DFT results

* ordered PtS0.5SeTe0.5 in P3m1, trigonal: rVV10 formation energy from the elements -0.33 eV/atom
* Sn3RuLa in I4mm, tetragonal: HSE06 hybrid DFT (remark: doubtful: it includes the strain energy of another functional's geometry) formation energy from the elements -0.58 eV/atom
* yttrium fluoroselenide (YSeF) in Pnma, orthorhombic: DFT (PBEsol) formation energy from the elements -2.89 eV/atom
* La2LiCuSi2 in P-6m2: DFT (PBEsol) formation energy from the elements -0.55 eV/atom